| compound | symmetry | system | functional | remark | phonon thermal conductivity at 200 K [W/(m·K)] | phonon thermal conductivity at 400 K [W/(m·K)] | phonon thermal conductivity at 600 K [W/(m·K)] |
|---|---|---|---|---|---|---|---|
| diamond (carbon) | - | substitutional yttrium dopant (YC), defect charge -1, concentration 1e20 cm⁻³, carrier-phonon scattering not included | PBEsol (partly with r²SCAN force constants) + T-matrix and Boltzmann transport | the same calculation in r2SCAN missed its lab check on dopants that give free carriers; from a small supercell, whose images affect the defect strongly | 434 | 379 | 352 |
| IGZO (ZnInGaO4) | R3m | yttrium incorporated on the zinc sublattice (YZn), ordered cell, q = +1, no phonon-electron scattering, n_def = 1e20 cm⁻³, isotropic average | PBEsol (partly with r²SCAN force constants) + T-matrix and Boltzmann transport | the same calculation in r2SCAN missed its lab check on dopants that give free carriers; the defect's scattering is probably a little low; the real, disordered material conducts heat much less well | 31.3 | 14.1 | 9.12 |
| 4H-carborundum | P6_3mc | iron interstitial (Fe_i), polytype 4H, defect charge +2, defect conc. 1E20/cm3, excl. free-carrier scattering, directional avg. | PBEsol (partly with r²SCAN force constants) + T-matrix and Boltzmann transport | the same calculation in r2SCAN missed its lab check on dopants that give free carriers; the defect's scattering is probably a little low | 349 | 152 | 102 |
| wurtzite AlN | P63mc | Sr on Al's site, charge -1, no free-carrier scattering, 1e20 defects/cm³, averaged over directions | HSE06 (partly with r²SCAN force constants) + T-matrix and Boltzmann transport | the same calculation in r2SCAN missed its lab check on dopants that give free carriers; the defect's scattering is probably a little low | 152 | 94.0 | 69.6 |
| bixbyite In2O3 | Ia-3 | F on O's site, charge +1, no free-carrier scattering, 1e20 defects/cm³ | PBEsol (partly with r²SCAN force constants) + T-matrix and Boltzmann transport | the same calculation in r2SCAN missed its lab check on dopants that give free carriers; the defect's scattering is probably a little low; the change in the bonds probably reaches beyond the atoms calculated | 21.2 | 9.02 | 5.99 |
| β-Ga2O3 | C2/m | Sc on Ga's site, octahedral Ga site, neutral, 1e20 defects/cm³, averaged over directions | r²SCAN + T-matrix and Boltzmann transport | this method missed its lab check | 30.3 | 13.1 | 8.46 |
| zinc-blende indium monophosphide | F-43m | scandium incorporated on the indium sublattice (ScIn), with 1 × 10²⁰ cm⁻³ of charge-neutral defects | HSE06 (partly with r²SCAN force constants) + T-matrix and Boltzmann transport | the same calculation in r2SCAN missed its lab check | 41.2 | 24.2 | 17.1 |